Computed values

## CH3O* → HCHO* + H* on η2-CuAl(001) (Al/Cu-terminated, axis convention b < c < a)
optB88-vdW//rev-vdW-DF2 results
remark: not checked against measurements
ΔE of reaction with adsorbates at infinite separation: 0.26 eV

## low-density amorphous InGaZnO4 (5.53 g/cm³), Zn atom (with a share of the trapped electrons; neighbours O at 1.95, 2.23 and 2.27 Å; nearest metal Ga at 2.40 Å; 1.78 Å from the defect) at an O vacancy with one H 2.7 Å away (charge -1; as H on metal; the missing O was bonded to 1 Ga and 2 Zn; the metals nearest to the vacant site are Ga at 1.4 Å, Zn at 1.8 Å, Ga at 2.9 Å, Zn at 3.4 Å and Ga at 3.7 Å)
HSE06 ΔSCF on r2SCAN geometries results
remark: not checked against measurements; a learned potential made the glass; metals trap two of the electrons, and in HSE06 such forms are almost never as stable as charge +1; without the cell's charged background, about 0.2 eV higher per unit of positive charge
Zn 2p core-level shift (CLS) from the mean Zn binding energy in the pristine film: -0.02 eV

## gallium zinc oxide (amorphous, 1 Ga per 2 Zn), Ga atom (bonded to 4 O; 3.46 Å from the defect) at an O vacancy (charge 0; the missing O was bonded to 2 Ga and 2 Zn; nearest metals Ga at 1.5 Å, Zn at 1.5 Å, Ga at 1.9 Å, Zn at 2.9 Å and Ga at 3.5 Å)
HSE06 on r2SCAN geometries results
remark: such values missed their lab check; a learned potential made the glass
⁷¹Ga quadrupole coupling constant (C_Q): 14.0 MHz

## interstitial O near the interface of HfO2 on Si(001), 0.6 Å into the Si from interface 2, the lower (001) face of Si against HfO2, bonded to 2 Si at charge 0, bonded to 1 Hf + 1 Si at charge -2
hybrid DFT (HSE06) results
remark: one site in one model; one charge is only metastable; includes a wider rearrangement of the stack; its rebonding leaves an atom further out short of a bond; the defect moves or rebonds away from this site; its depth differs with its charge; this method missed its lab check; includes rebonding
mass-weighted distortion ΔQ (0/-1): 13.4 amu^½ Å

## baddeleyite-type hafnium oxide, zirconium–zirconium defect pair (Zr_Hf–Zr_Hf), charge -1, spin 1/2, about C1 symmetry, nucleus: Zr with 7 O at 2.09 to 2.30 Å, part of the defect and with the most spin
hybrid DFT (HSE06) results
remark: not checked against measurements
quadrupole interaction constant eQV_zz/h for zirconium-91: -18.2 MHz
EFG asymmetry parameter η: 0.74

## amorphous form of ZrF4, reaction Zr* + 4 F* + 2 HI(g) → Zr vacancy + ZrF2I2(g) + 2 HF(g) at a top Zr atom (originally bonded to 6 F), in-plane supercell area: 1.39 nm2
ωB97M-V//r2SCAN+rVV10 results
remark: r2SCAN+rVV10 missed its lab check on which materials etch; one site of one small amorphous model
overall reaction energy, normalized per atom removed: 3.69 eV

## 4H-silicon carbide, vacancy–carbon defect pair (V_Si–C_Si), 4H polytype, charge -2, Cs symmetry, local vibrational mode: the 3rd highest of 4 found about its light atoms, mainly a stretch of C-C, in a phonon gap
PBEsol at r2SCAN's lattice results
remark: its lab check passed, but had no case like this; the ground state's spin is unsure; further local modes may be missing
harmonic frequency: 695 cm⁻¹

## adsorbate-free rutile-type GeO2(110), ordered monolayer of the amine C10H6F17N (R-NH2 → RNH2*, R = 1H,1H,2H,2H-perfluorodecyl)
BEEF-vdW on rev-vdW-DF2 geometries results
remark: not checked against measurements; sensitive to the slab's thickness; a small difference, which magnifies errors
energy change per molecule added on taking the packing density from 2.24 to 2.80 per nm² (negative if energy is released): -2.2 eV
energy change per molecule added on taking the packing density from 2.80 to 3.74 per nm² (negative if energy is released): -0.7 eV

## interstitial hydrogen close to the interface of SiO2 with the (001) face of silicon (model 2), 0.1 Å into Si from interface 1, 2 Si bonds at q = +1, 1 Si bonds at q = -1
DFT (r2SCAN) results
remark: one site in one model; a metastable level in HSE06; includes a wider rearrangement of the stack; its rebonding leaves an atom further out short of a bond; the same calculation in HSE06 missed its lab check
Fermi energy relative to the Si VBM at which charge states 0 and -1 are equally stable: 0.44 eV

## aluminum nitride (AlN), lithium–gallium defect pair (Li_Al–Ga_Al), charge 0, spin 1, about Cs symmetry, nucleus: Al with 4 N at 1.86 to 1.89 Å, 1.89 Å from the atom with the most spin, mean of 2 alike
hybrid DFT (HSE06) results
remark: the isotropic part lacks core polarization
²⁷Al isotropic hyperfine coupling constant: -14.1 MHz
²⁷Al dipolar hyperfine coupling b (A_∥ = a_iso + 2b): 0.62 MHz

## interstitial O near the a-HfO2/a-Al2O3 interface, depth 0.1 Å in a-Al2O3 from interface 2, q = 0: 1 Al, 2 Hf and 1 O neighbours, q = -2: 1 Al and 2 Hf neighbours
DFT (r2SCAN) results
remark: one site in one model; not converged with the cell's size; the same calculation in HSE06 missed its lab check
spacing of the (q/q−1) and (q+1/q) charge transition levels, U_eff = ε(q/q−1) − ε(q+1/q), at q = -1: -0.16 eV

## CeO2 (Fm-3m), cleavage on the (110) plane, fluorite-type structure, cut between atomic planes 1.92 Å apart, with Ce and O outermost on both sides
DFT (r2SCAN) results
rigid-body separation energy E_sep at a crack opening of 0.15 Å: 0.099 J/m2
rigid-body separation energy E_sep at a crack opening of 0.3 Å: 0.330 J/m2
rigid-body separation energy E_sep at a crack opening of 0.45 Å: 0.619 J/m2
rigid-body separation energy E_sep at a crack opening of 0.52 Å: 0.761 J/m2
rigid-body separation energy E_sep at a crack opening of 0.6 Å: 0.923 J/m2
rigid-body separation energy E_sep at a crack opening of 0.8 Å: 1.308 J/m2

## gas-phase reaction MoOF4 + (CH3)3CNH2 → MoO((CH3)3CNH)F3 + HF
PW6B95-D3(BJ)//ωB97X-D3(BJ) results
remark: the same calculation in ωB97M-V missed its lab check on transition metals' reaction enthalpies
heat of reaction ΔH at 298 K: 1.6 kJ mol⁻¹

## reaction Rh(EtCp)(CO)2* → Rh(EtCp)(CO)* + CO* on Rh(111) precovered with 10.2 O per nm², periodic surface cell of 1.57 square nanometres
rev-vdW-DF2 results
d(Rh–C) at the transition state for the bond being cleaved: 3.04 angstrom
magnitude of the imaginary vibrational wavenumber at the saddle point, slab kept rigid: 41 cm⁻¹
q_ads(TS), net Bader charge: 0.44 e
ZPE difference between transition state and initial state: 0.00 eV

## Ru(0001) surface with a 1/4 ML p(2×2) oxygen adlayer in hcp hollow sites, surface Ru atom (bonded to 9 Ru, and to Cl of the adsorbate; 1.2 Å below the adsorbate-free surface's top heavy atom) beside intact adsorbed GeCl4, coverage = 0.99/nm2
PBEsol ΔSCF on r2SCAN+rVV10 geometries results
remark: its lab check passed, but had no case like this; at best metastable, as a reacted form is lower
Ru 3d5/2 binding energy (referenced to the Fermi level, calibrated to one measured line): 279.66 eV
ΔBE(Ru 3d5/2) vs. the substrate peak: -0.33 eV

## α-cristobalite SiO2(101) with 4.9 single silanols per nm², reaction O-SiH2(NEt2)* + H2O → O-SiH(NEt2)(OH)* + H2 (co-reactant's ligand exchange; following O-H* + SiH2(NEt2)2 → O-SiH2(NEt2)* + HNEt2; the grafted Si is bonded to one O of the surface), 1.63 nm² cell
transition-state theory on RPBE//r2SCAN+rVV10 results
remark: r2SCAN+rVV10 missed its lab check on barriers; a higher saddle may lie on the way
lg(r/s⁻¹) per vacant site for reaction from the gas phase at 100 °C and 1 Torr: -16.4
lg(r/s⁻¹) per vacant site for reaction from the gas phase at 200 °C and 1 Torr: -12.7
lg(r/s⁻¹) per vacant site for reaction from the gas phase at 300 °C and 1 Torr: -10.4
lg(r/s⁻¹) per vacant site for reaction from the gas phase at 400 °C and 1 Torr: -8.7
log10 k for the surface reaction of the adsorbed reactant (k in s⁻¹, 100 °C): -9.0
log10 k for the surface reaction of the adsorbed reactant (k in s⁻¹, 200 °C): -4.7